crystal & symmetry & system & method & remark & result & experimental value \\
\hline
AuCu5Sn3Bi3 & P3m1, trigonal & Fe_Cu (site 1 of 5), site fraction 1/15 & r2SCAN+rVV10 & - & DOS near EF (about ±0.4 eV) 0.400 states/eV per atom; spin polarization P close to the Fermi level -4.57 %; total magnetic moment per cell 2.782 μ_B; maximum spin magnetic moment on a single atom 2.738 μ_B & - \\
TaNb2C3 & P4/nmm, tetragonal & - & optB88-vdW & - & DOS near EF (about ±0.4 eV) 0.340 states/eV per atom & - \\
HfWSi & Pnma, orthorhombic & Zr_Hf, site fraction 1/8 & r2SCAN & - & DOS near EF (about ±0.4 eV) 0.368 states/eV per atom & - \\
MgYAgCu & F-43m, cubic & - & BLYP & - & DOS near EF (about ±0.4 eV) 0.666 states/eV per atom & - \\
MnSn2 & I4/mcm, tetragonal & - & r2SCAN+rVV10 & - & DOS near EF (about ±0.4 eV) 0.598 states/eV per atom; spin polarization P close to the Fermi level -35.77 %; maximum spin magnetic moment on a single atom 3.691 μ_B & ordered moment 2.33 μB (for Mn) \\
NbMo3S4Se4 & P-6m2, hexagonal & - & optB88-vdW & - & DOS near EF (about ±0.4 eV) 0.231 states/eV per atom & - \\
PdNb2S6 & C2/m & Ti substituting for Nb, 1 in 6 & r2SCAN & - & DOS near EF (about ±0.4 eV) 0.177 states/eV per atom & - \\
Ba2GaBi5 & I4mm, tetragonal & Sn_Bi (12-fold site), site fraction 1/20 & r2SCAN & doubtful & DOS near EF (about ±0.4 eV) 0.439 states/eV per atom & - \\
Ge5Si2C & Cmm2, orthorhombic & neutral V_C, calculated in a cell of 32 atoms & LDA & doubtful: a label or description may not fit the structure that was computed & DOS near EF (about ±0.4 eV) 0.206 states/eV per atom & - \\
CdZnSn2Sb4 & Ama2 & - & LDA & - & DOS near EF (about ±0.4 eV) 0.188 states/eV per atom & - \\
hcp Ru & P63/mmc & under +1.6% of biaxial strain in the (0001) plane & HSE06 & - & DOS near EF (about ±0.4 eV) 0.635 states/eV per atom & - \\
CuAl5 & P4/mmm, tetragonal & Zn_Al (site 1 of 3), site fraction 1/20 & HSE06 & - & DOS near EF (about ±0.4 eV) 0.288 states/eV per atom & - \\
SrFeGa4 & Pmma, orthorhombic & - & HSE03 & - & DOS near EF (about ±0.4 eV) 0.331 states/eV per atom; spin polarization P close to the Fermi level -23.73 %; maximum spin magnetic moment on a single atom 2.560 μ_B & - \\
CaIrInGa2Al & Pmma, orthorhombic & Zr_Ca, site fraction 1/4 & HSE06 & - & DOS near EF (about ±0.4 eV) 0.173 states/eV per atom & - \\
InGa2Te4 & I-4, tetragonal & neutral V_Ga, calculated in a cell of 35 atoms & MS0 & - & DOS near EF (about ±0.4 eV) 0.266 states/eV per atom & - \\
Ti3NbMo2Al4 & P1, triclinic & - & MS-B86bl & - & DOS near EF (about ±0.4 eV) 0.734 states/eV per atom & - \\
NbSn2S6 & C2/m, monoclinic & - & rVV10 & - & DOS near EF (about ±0.4 eV) 0.319 states/eV per atom & - \\
Mg3Y & Pm-3m, cubic & neutral V_Mg, calculated in a cell of 32 atoms & vdW-DF3-opt2 & - & DOS near EF (about ±0.4 eV) 0.841 states/eV per atom & - \\
Ca3Pt7Al2 & C2/m, monoclinic & - & PBEsol & - & DOS near EF (about ±0.4 eV) 0.438 states/eV per atom & - \\
Ba3ScBi2O9 & P-3m1 & - & LDA & - & DOS near EF (about ±0.4 eV) 0.108 states/eV per atom & - \\
MgWRh6 & P4/mmm, tetragonal & vanadium at the W position, site fraction 1/4 & SOGGA & - & DOS near EF (about ±0.4 eV) 0.895 states/eV per atom & - \\
In3NPSb & Cm, monoclinic & neutral V_In (site 6 of 6), calculated in a cell of 36 atoms & PBEsol & - & DOS near EF (about ±0.4 eV) 0.240 states/eV per atom & - \\
VRh3 & Pm-3m & Nb substituting for V, 1 in 8 & r2SCAN & - & DOS near EF (about ±0.4 eV) 0.664 states/eV per atom & - \\
IrAl3 & P6_3/mmc, hexagonal & - & MS-B86bl & - & DOS near EF (about ±0.4 eV) 0.226 states/eV per atom & - \\
Ti2InN & P6_3/mmc, hexagonal & Fe_Ti, site fraction 1/16 & r2SCAN & - & DOS near EF (about ±0.4 eV) 0.501 states/eV per atom; spin polarization P close to the Fermi level -8.22 %; total magnetic moment per cell 2.367 μ_B; maximum spin magnetic moment on a single atom 2.876 μ_B & - \\
δ-Sb2Te & - & Rh_Sb (site 1 of 3), site fraction 1/24 & optB88-vdW & - & DOS near EF (about ±0.4 eV) 0.304 states/eV per atom & - \\
Ti6Al2N & P-3m1, trigonal & Ga_Al, site fraction 1/6 & HISS & doubtful: the cells may differ in a second way, such as a distortion that only some of them made, so their differences needn't come from the stated change & DOS near EF (about ±0.4 eV) 0.526 states/eV per atom & - \\
MgSc3Pd12 & P4/mmm, tetragonal & neutral Mg_Pd (site 1 of 5), calculated in a cell of 32 atoms & PBEsol & - & DOS near EF (about ±0.4 eV) 0.643 states/eV per atom & - \\
MgRh2Pt & P4/mmm, tetragonal & neutral V_Rh, calculated in a cell of 32 atoms & HSE06 & - & DOS near EF (about ±0.4 eV) 0.524 states/eV per atom & - \\
V15Ru & Pm-3m, cubic & neutral Vac_V (site 2 of 4), calculated in a cell of 32 atoms & HISS & - & DOS near EF (about ±0.4 eV) 0.956 states/eV per atom & - \\
YPt2Zn & P4/mmm, tetragonal & neutral V_Pt, calculated in a cell of 32 atoms & r2SCAN+SOC & - & DOS near EF (about ±0.4 eV) 0.276 states/eV per atom & - \\
KV5S8 & C2/m, monoclinic & neutral Vac_V (site 3 of 3), calculated in a cell of 28 atoms & r2SCAN & doubtful: the average over energy may be far from the value at the Fermi level itself, and can even change the other way & DOS near EF (about ±0.4 eV) 0.374 states/eV per atom; spin polarization P close to the Fermi level 94.14 % & - \\